First-principles data

Task: estimate the PBE0 result for a neutral N vacancy in Li2MnN2 in P-3m1 (45-atom cell) (remark: doubtful).
Answer: computed widest gap near the Fermi level 0.735 eV and computed gap between filled and empty levels 0.000 eV

Q: What does HSE06@PBE give for Ge_Si[0] (site 2 of 2) in ordered Si₀.₇₅Ge₀.₂₅O₂ in C2, monoclinic (periodic cell with 24 atoms)?
A: The computed widest gap near the Fermi level is 6.159 eV and the computed gap between filled and empty levels is 6.159 eV.

Task: estimate the GGA-PBE result for Sn substituting for In in LiTl2InF6 in Fm-3m (1 in 4).
Answer: computed widest gap near the Fermi level 2.456 eV and computed gap between filled and empty levels 0.371 eV

Task: estimate the PBE0+D3(BJ)-ATM result for Ga_Sc[0] (site 2 of 2) in ordered ScIn₀.₅Ga₀.₅O₃ in Cm, monoclinic (periodic cell with 30 atoms).
Answer: computed widest gap near the Fermi level 5.265 eV and computed gap between filled and empty levels 5.265 eV